crystal, space group, theory, net magnetization [μB per atom]
Ba13Mg2, P-1, r²SCAN, 0.00